cubic ScF3 | PBE0 | calculated E_gap 9.58 eV
MnLiAs (C2) | r²SCAN | calculated E_gap 0.00 eV
hexagonal Na3P (P6_3/mmc) | HSEsol | calculated E_gap 1.10 eV
TiCoF6 (R-3) | r²SCAN | calculated E_gap 1.58 eV